{"formula": "a-In-Zn-O (In:Zn = 2:1) containing an H_i defect", "case": "simulation cell of 168 atoms, sample ID 3", "xc": "r2SCAN + transition-state theory", "remark": "a learned potential made the glass; the activation energy is too high, to judge by measurements", "log10 of the defect's diffusivity in cm²/s (charge +1, at 100 °C)": -22.8, "log10 of the defect's diffusivity in cm²/s (charge +1, at 200 °C)": -18.5, "log10 of the defect's diffusivity in cm²/s (charge +1, at 300 °C)": -15.6, "log10 of the defect's diffusivity in cm²/s (charge +1, at 400 °C)": -13.5}
{"formula": "AlN", "case": "Ru interstitial defect (Ruᵢ)", "xc": "G0W0@r2SCAN + r2SCAN relaxation energies", "remark": "a lower state may be missing; not converged with the cell's size; less sure for a partly filled d or f shell; the host's gap may be too narrow; not checked against measurements", "transition level above valence band (-1/-2) [eV]": 5.37}